DFT results

According to r2SCAN+rVV10, layered hexagonal AlN (constrained planar) with 25% of the cations replaced by Sc in complete columns along the c axis (stress-free, Al36Sc12N48 cell) has a mean Bader charge on Al atoms of 2.51 e, a mean Bader charge on Sc atoms of 1.89 e and a mean Bader charge on N atoms of -2.36 e.

At the rev-vdW-DF2//r2SCAN+rVV10 level, the reaction Ru(cymene)(chd) → C16H21Ru* + H* (by C-H scission; Ru(cymene)(chd) = (1,3-cyclohexadiene)(p-cymene)ruthenium) at a full inhibitor layer of acetylacetone (enol) (bound by Hacac → C5H7O2* + ½ H2; 2.5 per nm²), less one molecule per cell, on clean Ru(0001) (1.57 nm² cell) (remark: not checked against measurements; a spectator ligand has slipped on or left its metal; other bonds change too) shows a reaction energy with the products still adsorbed, referenced to the separated reactants of -0.49 eV.